DFT results

hybrid DFT (HSE06) predicts that a TiMo(010) slab (No. 59) (8.9 Å film) has a workfunction of 4.54 eV. mBEEF gives ScTi2Ru3 (No. 123) a density of states within about 0.4 eV of the Fermi energy of 0.375 states/eV per atom. DFT (PBEsol) gives a neutral Y-on-Ga antisite in Y3NiGa3Sn2 (No. 157) (27-atom cell) a density of states within about 0.4 eV of the Fermi energy of 0.506 states/eV per atom. DFT (PBEsol) gives Sr2CaLaTe4 (P2/m) a density of states within about 0.4 eV of the Fermi energy of 0.336 states/eV per atom, a Hill shear modulus of 24.11 GPa, a Hill-averaged Young's modulus of 60.88 GPa, a highest Gamma-point phonon wavenumber of the calculated cell of 175.1 1/cm, a ν_VRH of 0.263 and a longitudinal sound velocity v_l (polycrystalline) of 3.748 km s⁻¹. DFT (r2SCAN) gives Al-site Be (site 1 of 3) in ordered In0.125Ga0.5Al0.375As (No. 6) (1 in 6) a calculated largest energy gap near the Fermi level of 1.125 eV and a calculated electronic gap between occupied and empty levels of 0.000 eV. hybrid DFT (HSE06) predicts that a β-PbO2(110) slab (10.6 Å film) (remark: doubtful: it includes the strain energy of another functional's geometry) has a surface energy γ of 0.78 J/m2. DFT (LDA) predicts that HgB2SnO6 (No. 148) has an orientationally averaged effective hole mass (harmonic average) of 1.721 mₑ. DFT (r2SCAN) predicts that a PtCu4(110) slab (No. 139) (7.7 Å film) has a workfunction of 4.93 eV. HISS gives a Zr4AlAs(101) slab (No. 124) (4.2 Å film) a density of states within about 0.2 eV of the Fermi energy of 0.747 states/eV per atom. rev-vdW-DF2 gives a neutral vacancy on the Cl sublattice (site 2 of 3) in TlMo2O2Cl7 (No. 59) (24-atom cell) a cell spin magnetic moment of 3.001 μ_B and a largest on-site spin moment of 0.683 μ_B. MGGAC predicts that a TiTaGe(001) slab (No. 139) (14.1 Å film) has a density of states within about 0.2 eV of the Fermi energy of 0.574 states/eV per atom. hybrid DFT (HSE06) predicts that a Sr2MgBi2(100) slab (No. 36) (4.9 Å film) has an average nearest-neighbor distance ⟨d_NN⟩ of 3.018 Å, a z_max − z_min of the slab's atomic positions of 3.018 Å and a closest atom–atom distance of 2.872 Å. rev-vdW-DF2 predicts that an ordered Hf0.5Zr0.5Ge(010) slab (No. 26) (16.0 Å film) has a workfunction of 4.00 eV. vdW-DF gives an YNiZn3(010) slab (No. 11) (8.0 Å film) a workfunction of 3.01 eV. OFR2 gives a neutral Ga-on-P antisite (next to 4 Ga) in InGa2Al3P6 (P3m1) (48-atom cell) (remark: doubtful) a cell spin magnetic moment of 0.188 μ_B and a largest on-site spin moment of 0.021 μ_B. hybrid DFT (HSE06) predicts that a (10-10)-oriented film of La6GaSn2 (about 7 Å thick (on the ordered crystal's own axes), with Sc for the outermost La) has a workfunction of 3.24 eV. rMS-RPBEl predicts that a neutral Pd-on-Fe antisite in Fe2Pd (No. 227) (24-atom cell) has a density of states within about 0.4 eV of the Fermi energy of 0.655 states/eV per atom, a spin polarization P close to the Fermi level of -31.59 %, a cell spin magnetic moment of 43.99 μ_B and a largest on-site spin moment of 2.842 μ_B. DFT (r2SCAN) predicts that ordered Hg0.4Zn0.6S0.6Te0.4 (No. 8) has a calculated bandgap energy of 0.36 eV. hybrid DFT (HSE06) predicts that Ge substituting for Al in MgAl2O4 spinel (Fd-3m) (1 in 16) (remark: doubtful: it includes the strain energy of another functional's geometry) has a substitution energy E_sub of 6.53 eV. hybrid DFT (HSE06) gives Be-site B in BeH2O2 (No. 19) (1 in 8) a calculated largest energy gap near the Fermi level of 6.563 eV and a calculated electronic gap between occupied and empty levels of 0.000 eV. hybrid DFT (HSE06) gives a neutral vacancy on the Ag sublattice (site 2 of 2) in beta-Ag2HgI4 (35-atom cell) a calculated electronic gap between occupied and empty levels of 0.000 eV. hybrid DFT (HSE06) gives a LaOH(110) slab (No. 216) (11.9 Å film) a surface energy γ of 0.74 J/m2. DFT (r2SCAN) predicts that RhPt5 (P4/mmm) has a calculated bandgap energy of 0.00 eV. hybrid DFT (HSE06) gives a neutral vacancy on the Ti sublattice (site 2 of 2) in HfTi2SiO8 (No. 3) (24-atom cell, from the pure elements) (remark: doubtful: it includes the strain energy of another functional's geometry) a defect formation energy of 15.89 eV. r²SCAN+SOC predicts that a Ca2PtAu(110) slab (No. 11) (10.2 Å film) has a surface energy γ of 1.10 J/m2. DFT (PBEsol) predicts that BaFeTeO6 (No. 149) (remark: doubtful) has a wavenumber of the lowest-lying optical phonon at the Brillouin zone centre (negative if imaginary) of 90.77 1/cm. HLE17 gives a nanosheet of GeSbTe3 (remark: doubtful: the run may have ended in a false, metastable or unconverged electronic or spin state) a workfunction of 6.35 eV. DFT (PBEsol) predicts that a Co3Pt3Ni2(100) slab (No. 71) (5.4 Å film) has a surface energy γ of 2.60 J/m2. hybrid DFT (HSE06) predicts that Fe substituting for Ru in RuIr2Cu2Al4 (C2) (1 in 4) has a substitution energy E_sub of -0.66 eV. DFT (PBEsol) gives a Co5Pt2(001) slab (No. 12) (11.4 Å film) a net magnetic moment μ of 1.39 Bohr magnetons per atom. HISS predicts that the (100) surface of Fr2HgF2Cl2 (I4/mmm) (12.4 Å film) has a calculated bandgap energy of 4.25 eV. BEEF-vdW gives a Ba2Pt6GaAs(11-20) slab (No. 166) (6.7 Å film) (remark: doubtful: the average over energy may be far from the value at the Fermi level itself, and can even change the other way) a density of states within about 0.2 eV of the Fermi energy of 0.559 states/eV per atom.